{"compound": "Hf2 N4 Ru1 Zr1", "space_group": "No. 47", "system": "-0.8% (001) biaxial strain", "method": "revTPSS", "density of states within about 0.2 eV of the Fermi level [states/eV per atom]": 0.341}
{"compound": "Ag3 Au3 Sn2", "space_group": "No. 25", "method": "GGA-PBE", "density of states within about 0.2 eV of the Fermi level [states/eV per atom]": 0.308}
{"compound": "Al4 Ba1", "space_group": "No. 139", "system": "uniaxially strained by -1.5% along [001]", "method": "GGA-PBEsol", "density of states within about 0.2 eV of the Fermi level [states/eV per atom]": 0.291, "energy relative to the unstrained cell [meV/atom]": 1.573, "uniaxial stress, positive in tension [GPa]": -1.404}
{"compound": "TiSnSe4", "space_group": "P-3m1", "method": "vdW-DF-C09", "remark": "doubtful", "density of states within about 0.2 eV of the Fermi level [states/eV per atom]": 0.158}
{"compound": "Ag2 Li4 Sn1 Zn1", "space_group": "No. 160", "method": "revTPSS", "density of states within about 0.2 eV of the Fermi level [states/eV per atom]": 0.270}
{"compound": "Co3 Rh1", "space_group": "No. 65", "method": "GGA-PBE", "density of states within about 0.2 eV of the Fermi level [states/eV per atom]": 1.315, "mean Fermi velocity [10⁵ m/s]": 2.834, "spin polarisation near the Fermi level [%]": -57.63, "largest spin moment on one atom [μB]": 1.901}
{"compound": "Pb1 Te3 Ti1", "space_group": "No. 38", "method": "GGA-PBE", "remark": "doubtful", "density of states within about 0.2 eV of the Fermi level [states/eV per atom]": 0.493}
{"compound": "As1 H1 Te3", "space_group": "No. 148", "method": "r²SCAN", "density of states within about 0.2 eV of the Fermi level [states/eV per atom]": 0.448}
{"compound": "Ag1 In1", "space_group": "No. 12", "method": "LDA", "density of states within about 0.2 eV of the Fermi level [states/eV per atom]": 0.313, "mean Fermi velocity [10⁵ m/s]": 11.86}
{"compound": "NbSnPtS6", "space_group": "Cm", "system": "-0.8% biaxial strain in the (010) plane", "method": "PBE+D3(BJ)", "density of states within about 0.2 eV of the Fermi level [states/eV per atom]": 0.405, "energy relative to the unstrained cell [meV/atom]": 0.835, "mean in-plane stress, positive in tension [GPa]": -0.700}
{"compound": "I2 Mg1 O2 Sn1", "space_group": "No. 25", "method": "LDA", "density of states within about 0.2 eV of the Fermi level [states/eV per atom]": 0.211}
{"compound": "L12 Au3Ag", "space_group": "No. 221", "method": "GGA-PBEsol", "remark": "doubtful", "density of states within about 0.2 eV of the Fermi level [states/eV per atom]": 0.263, "mean Fermi velocity [10⁵ m/s]": 10.03}
{"compound": "W2IrPt", "space_group": "Pmm2", "system": "+3% uniaxial strain along [010], other dimensions held", "method": "GGA-PBEsol", "density of states within about 0.2 eV of the Fermi level [states/eV per atom]": 0.510, "mean Fermi velocity [10⁵ m/s]": 5.241, "energy relative to the unstrained cell [meV/atom]": 26.18, "uniaxial stress, positive in tension [GPa]": 18.22}
{"compound": "Be1 Fe1 Ni2", "space_group": "No. 123", "system": "biaxially strained by +2.25% in the (001) plane, cell otherwise fixed", "method": "GGA-PBE", "density of states within about 0.2 eV of the Fermi level [states/eV per atom]": 0.559, "spin polarisation near the Fermi level [%]": -24.89, "largest spin moment on one atom [μB]": 2.724, "energy relative to the unstrained cell [meV/atom]": 11.10, "mean in-plane stress, positive in tension [GPa]": 7.650}
{"compound": "VPtS2Se2", "system": "sheet", "method": "LDA", "density of states within about 0.2 eV of the Fermi level [states/eV per atom]": 0.396, "spin polarisation near the Fermi level [%]": 83.39, "largest spin moment on one atom [μB]": 1.079}
{"compound": "Co1 Fe2 Mn1", "space_group": "No. 156", "method": "GGA-PBEsol", "density of states within about 0.2 eV of the Fermi level [states/eV per atom]": 1.332, "mean Fermi velocity [10⁵ m/s]": 2.779}
{"compound": "NiSBr", "system": "sheet, +3% uniaxial strain along a shortest lattice vector", "method": "revPBE", "density of states within about 0.2 eV of the Fermi level [states/eV per atom]": 0.717, "energy relative to the unstrained cell [meV/atom]": 5.909, "uniaxial stress, positive in tension [N/m]": 2.127}
{"compound": "In1 Te4 V1", "space_group": "No. 187", "method": "r²SCAN", "density of states within about 0.2 eV of the Fermi level [states/eV per atom]": 0.607, "spin polarisation near the Fermi level [%]": 13.34, "largest spin moment on one atom [μB]": 1.884}
{"compound": "ordered Si0.5Sn0.5", "space_group": "No. 225", "method": "WC", "density of states within about 0.2 eV of the Fermi level [states/eV per atom]": 0.526, "mean Fermi velocity [10⁵ m/s]": 12.88, "energy relative to the P3m1 structure [meV/atom]": 152.9}
{"compound": "Nb1 O6 Pb2 Ti1", "space_group": "No. 123", "system": "-2.25% (001) biaxial strain", "method": "TPSS", "density of states within about 0.2 eV of the Fermi level [states/eV per atom]": 0.243}
{"compound": "Cr1 N3 Nb1 W1", "space_group": "No. 44", "method": "optB88-vdW", "density of states within about 0.2 eV of the Fermi level [states/eV per atom]": 0.403, "spin polarisation near the Fermi level [%]": 26.37, "largest spin moment on one atom [μB]": 2.595}
{"compound": "ordered Zr0.25Ti0.75N", "space_group": "No. 65", "method": "GGA-PBE", "density of states within about 0.2 eV of the Fermi level [states/eV per atom]": 0.428}
{"compound": "C1 Hf3 N3 V1", "space_group": "No. 38", "method": "LAK", "density of states within about 0.2 eV of the Fermi level [states/eV per atom]": 0.277, "spin polarisation near the Fermi level [%]": 18.36, "largest spin moment on one atom [μB]": 1.915}
{"compound": "Fe7 W1", "space_group": "No. 229", "method": "PW91", "density of states within about 0.2 eV of the Fermi level [states/eV per atom]": 0.599, "spin polarisation near the Fermi level [%]": -0.07, "largest spin moment on one atom [μB]": 2.434}